Computed values

Q: What does r2SCAN give for a (210)-oriented surface of LiRhAl$_2$ [Fm$\bar{3}$m, cubic]?
A: The work function is 3.93 eV.

Task: estimate the r2SCAN result for Pt8Sn [P-31m].
Answer: compression modulus 251 GPa

Q: What does r2SCAN give for Pd$_5$InTe$_2$ [I4/mmm, tetragonal]?
A: The ΔH$_f$ is -0.33 eV per atom.

Task: estimate the r2SCAN+rVV10 result for BiInS$_3$ [Pm, monoclinic].
Answer: mass per unit volume 5.51 g/cm³, energy relative to the most stable decomposition products 53 meV/atom and crystal binding energy relative to isolated atoms 3.45 eV per atom

Q: What does r2SCAN+rVV10 give for a (0001)-oriented surface of α-PtO$_2$ [P$\bar{3}$m1, trigonal]?
A: The surface formation energy is 0.27 J m-2.

Q: What does r2SCAN+rVV10 give for InAlOTe$_2$ [Cm, monoclinic]?
A: The ΔH$_f$ is -0.99 eV per atom.

Task: estimate the HSE06, as a correction to r2SCAN+rVV10 result for a (10$\bar{1}$4)-oriented surface of PbZn(BO$_3$)$_2$ [R$\bar{3}$, rhombohedral] (atoms: relaxed in HSE06).
Answer: ionisation energy calculated with HSE06 8.57 eV and HSE06 electron affinity 5.56 eV

Q: What does r2SCAN give for Nb$_{14}$O$_{17}$ [Cmmm, orthorhombic]?
A: The mean atomic volume is 13.0 Å³/atom.

Q: What does r2SCAN give for Mn$_4$SiB$_4$ [Immm, orthorhombic] (remark: the magnetic order is undecided)?
A: The magnetic moment per atom is 0.53 μB/atom.

Task: estimate the the study of doping limits (r2SCAN, against HSE06's band edges) result for BaSrTi2O6 [R3m].
Answer: p-type Fermi level limit above E$_v$ 1.05 eV and depth of the n-type pinning level below the bottom of the conduction band -0.86 eV

Q: What does r2SCAN+rVV10 give for Cu$_4$Sc$_3$Te$_6$ [C2/m, monoclinic]?
A: The mean atomic volume is 23.6 Å³/atom.

Q: What does r2SCAN give for the (110) surface of Y2PtSi6 [Cmce]?
A: The surface formation energy is 1.47 J m-2.

Task: estimate the r2SCAN result for B2 CoBe.
Answer: maximum local moment m$_{max}$ 0.51 Bohr magnetons, magnetization 0.31 T, unsigned degree of spin polarisation at E$_F$ 64 % and ferromagnetic stabilization energy relative to the lowest competing magnetic order 13.3 meV per magnetic atom

Q: What does HSE06+D3 give for SnP$_2$S$_7$ [C2, monoclinic]?
A: The mean atomic volume is 25.3 Å³/atom.

Q: What does r2SCAN give for LiMgIn$_{37}$CrN$_{40}$ [Pm, monoclinic]?
A: The mean atomic volume is 15.4 Å³/atom.

Task: estimate the HSE06 result for KNbN$_2$ [P4$_1$2$_1$2, tetragonal].
Answer: theoretical E$_g$ 2.67 eV